At the optB88-vdW level, ordered LiTlS₀.₅Te₁.₅ [C2] shows an electron effective mass of 0.15 m_e.
At the r2SCAN+D3(BJ)-ATM level, S2 Sb3 Sc1 Se4 [Pm] shows an electron effective mass of 0.34 m_e.